Simulation summary

MS0 gives the (100) surface of Rb2MgHF3 (Immm) (4.0 Å film) an E_vac − E_VBM of 4.7 eV. r²SCAN+D3(BJ)-ATM gives a (010)-oriented surface of CuCd2GaS4 (Cm, #8) (slab thickness = 9.7 Å) an E_vac − E_VBM of 5.1 eV. HSE06 predicts that the (010) surface of Fe2P2O7 (C2/m) (8.0 Å film) (remark: doubtful: the cells may differ in a second way, such as a distortion that only some of them made, so their differences needn't come from the stated change) has an E_vac − E_VBM of 5.8 eV. PBEsol predicts that a (010)-oriented surface of Cs2PbSn2Te4 (C2/m, #12) (slab thickness = 8.8 Å) has an E_vac − E_VBM of 4.5 eV. PBEsol gives a (11-20)-oriented surface of MgAuP (P3m1, #156) (slab thickness = 8.2 Å) an E_vac − E_VBM of 4.4 eV. HSE06 gives a two-dimensional structure of CaBi2S4 an E_vac − E_VBM of 7.0 eV. r²SCAN predicts that a (100)-oriented surface of Al5P2Sb3 (I-4m2, #119) (slab thickness = 8.3 Å) has an E_vac − E_VBM of 5.1 eV. HSE12s gives an In substitutional on Sn in a sheet of SnPt2Se6 (1 out of 4) an E_vac − E_VBM of 6.3 eV. PBEsol gives a (100)-oriented surface of Na2HgSnSe4 (I-4, #82) (slab thickness = 6.7 Å) an E_vac − E_VBM of 5.9 eV. PBEsol gives the (010) surface of ScNb2O6 (P21/c) (9.5 Å film) an E_vac − E_VBM of 4.6 eV. r²SCAN gives a sheet of Sn2GeSe6 (C2/m) (2 layers) an E_vac − E_VBM of 6.1 eV. mBEEF predicts that a (010) film of Al2BAs3 (about 11 Å thick (on the ordered crystal's own axes), with P for the outermost As) has an E_vac − E_VBM of 5.1 eV. rVV10 predicts that a (010)-oriented surface of Sn2BiSbSe5 (Cm, #8) (slab thickness = 11.7 Å) has an E_vac − E_VBM of 4.7 eV. SCAN+rVV10 predicts that a (010)-oriented surface of YScInN3 (Pmmn, #59) (slab thickness = 7.1 Å) has an E_vac − E_VBM of 4.0 eV. HISS predicts that a two-dimensional structure of WMoSSe3 (P2_1/m, #11) (4-layer slab) has an E_vac − E_VBM of 5.4 eV. HSE06+D3 gives a sheet of AsSe2 (C2) (1 layer) an E_vac − E_VBM of 5.8 eV.